Simulation summary

| Formula | System | Method | Remark | Result |
|---|---|---|---|---|
| the reaction C2H4* → CH2CH* + H* on Al-terminated RuAl(100) | - | rev-vdW-DF2 | this method missed its lab check | transition-state energy relative to the adsorbed reactant 1.15 eV; transition-state level on the energy profile, with the gas-phase reactant as zero 0.21 eV |
| CHNH2(ads) → NH2(ads) + CH(ads) on TiSi(210) (Si termination, cell axes b < c < a) | - | rev-vdW-DF2 | this method missed its lab check | transition-state energy relative to the adsorbed reactant 1.10 eV |
| reaction Ru(cymene)(tmm)* → Ru(CH2C(CH)CH2)(cymene)* + H* on Ru(0001) precovered with 5.0 H per nm² | 1.59 nm² cell, cymene: p-cymene, tmm: trimethylenemethane | RPBE//rev-vdW-DF2 | the search may have missed a lower arrangement of the layer; the reactant is unbound in this method, so this means little | transition-state energy relative to the adsorbed reactant 0.01 eV |
| the reaction tmeda* → CH3N(CH3)CH2CHN(CH3)CH3* + H* on Ni-terminated δ-Ni2Si(100) (axes b < a < c) | tmeda: tetramethylethylenediamine | optB88-vdW//rev-vdW-DF2 | the same calculation in rev-vdW-DF2 missed its lab check | transition-state energy relative to the adsorbed reactant 1.34 eV; transition-state level on the energy profile, with the gas-phase reactant as zero -1.22 eV |
| reaction Ru(C6H6)(chd)* → Ru(cyclo[CH2CHCHCHCHCH])(C6H6)* + H* on Ru/Si-terminated CsCl-type RuSi(110) | chd: 1,3-cyclohexadiene | r2SCAN+rVV10//rev-vdW-DF2 | the same calculation in rev-vdW-DF2 missed its lab check | transition-state energy relative to the adsorbed reactant 0.62 eV; transition-state level on the energy profile, with the gas-phase reactant as zero -0.37 eV |
| the reaction CH3C(N)CHO* → CH3C(N)CO* + H* on Cu(111) | - | RPBE//rev-vdW-DF2 | - | transition-state energy relative to the adsorbed reactant 1.10 eV |
| elementary step Mo(CO)4* + * → Mo(CO)3* + CO* on tetragonal MoSi2(112) with Si termination | - | rev-vdW-DF2 | this method missed its lab check | transition-state energy relative to the adsorbed reactant 0.97 eV |
| reaction Ir(CH3C(O)CC(CH3)O)(acac)2* → Ir(acac)2* + CH3C(O)CC(CH3)O* on Ir(111) | acac: acetylacetonate | rev-vdW-DF2 | this method missed its lab check | transition-state energy relative to the adsorbed reactant 0.66 eV |
| NH* dissociation to H* and N* on the Mo(321) surface | - | r2SCAN+rVV10//rev-vdW-DF2 | the same calculation in rev-vdW-DF2 missed its lab check | transition-state energy relative to the adsorbed reactant 1.05 eV |
| surface decomposition of Ta(C2H5)I4* to Ta(C2H4)I4* + H* on the Al termination of Al3Ta(110) | - | RPBE//rev-vdW-DF2 | - | transition-state energy relative to the adsorbed reactant 1.49 eV |
| the reaction RhF5* → RhF4* + F* on Rh(111) | - | RPBE//rev-vdW-DF2 | - | transition-state energy relative to the adsorbed reactant 0.44 eV |
| CHCHCHCHC* → CHCHCH* + CHC* on Al/Ni-terminated NiAl(110) | - | optB88-vdW//rev-vdW-DF2 | the same calculation in rev-vdW-DF2 missed its lab check | transition-state energy relative to the adsorbed reactant 1.30 eV |
| the reaction CHCHCC* → CCHCC* + H* on Al/Co-terminated CoAl(110) | - | RPBE//rev-vdW-DF2 | - | transition-state energy relative to the adsorbed reactant 0.63 eV |
| Al(CH3CH(CH3)O)I2(ad) → Al(CH3CH(CH3)O)I(ad) + I(ad) (γ-TiAl(110) slab, Al termination) | - | r2SCAN+rVV10//rev-vdW-DF2 | the same calculation in rev-vdW-DF2 missed its lab check; the slab's lower magnetic state isn't used; the top lies below the separated reactants or products | transition-state energy relative to the adsorbed reactant 0.13 eV; transition-state level on the energy profile, with the gas-phase reactant as zero -2.89 eV |
| reaction Ir(Me-amd)(CO)2* → Ir(CO)2* + Me-amd* on Al/Ir-terminated IrAl(110) | Me-amd: N,N'-dimethylacetamidinate | RPBE//rev-vdW-DF2 | - | transition-state energy relative to the adsorbed reactant 0.18 eV; transition-state level on the energy profile, with the gas-phase reactant as zero -0.75 eV |
| surface decomposition of SiH3F* to SiH3* + F* on the Si termination of Mo3Si(110) | - | optB88-vdW//rev-vdW-DF2 | the same calculation in rev-vdW-DF2 missed its lab check | transition-state energy relative to the adsorbed reactant 0.55 eV; transition-state level on the energy profile, with the gas-phase reactant as zero -0.87 eV |
| surface reaction I2* → 2 I* over the Si-terminated (10-12) plane of TaSi2 | - | optB88-vdW//rev-vdW-DF2 | the same calculation in rev-vdW-DF2 missed its lab check; the saddle is mainly another motion than the bond's breaking | transition-state energy relative to the adsorbed reactant 0.03 eV; transition-state level on the energy profile, with the gas-phase reactant as zero -0.74 eV |
| PCH3* → CH3* + P* on the Al-terminated θ-CuAl2(001) surface | - | rev-vdW-DF2 | this method missed its lab check | transition-state energy relative to the adsorbed reactant 1.14 eV |
| the reaction cyclo[C(CHCH3)CHCHCHCH]* → cyclo[C(CHCH2)CHCHCHCH]* + H* on Si-terminated IrSi(011) (axes b < a < c) | - | optB88-vdW//rev-vdW-DF2 | the same calculation in rev-vdW-DF2 missed its lab check | transition-state energy relative to the adsorbed reactant 1.27 eV; transition-state level on the energy profile, with the gas-phase reactant as zero -0.91 eV |
| dissociation of adsorbed C2H4 into adsorbed CH2CH and an adsorbed H atom on Si-terminated MnP-type RhSi(011) (axes b < a < c) | - | rev-vdW-DF2 | this method missed its lab check | transition-state energy relative to the adsorbed reactant 0.89 eV; transition-state level on the energy profile, with the gas-phase reactant as zero -0.15 eV |
| the reaction TiNI3* → TiNI2* + I* on N/Ti-terminated TiN(100) | - | rev-vdW-DF2 | this method missed its lab check | transition-state energy relative to the adsorbed reactant 0.32 eV |
| elementary step SiH3Cl* → SiH3* + Cl* at the Co/Si-terminated (110) surface of CoSi2 | - | rev-vdW-DF2 | this method missed its lab check; it probably has a faster way to split | transition-state energy relative to the adsorbed reactant 0.48 eV; transition-state level on the energy profile, with the gas-phase reactant as zero 0.04 eV |
| acac loss from adsorbed AlH(acac), giving AlH* + acac*, on Ni(111) | acac: acetylacetonate | rev-vdW-DF2 | this method missed its lab check; only an estimate, as no saddle converged; further bonds break past the saddle | transition-state energy relative to the adsorbed reactant 2.13 eV |
| CHCHCHCHC* → CHCHCHC* + CH* on Al/Rh-terminated RhAl(110) | - | optB88-vdW//rev-vdW-DF2 | the same calculation in rev-vdW-DF2 missed its lab check | transition-state energy relative to the adsorbed reactant 1.54 eV |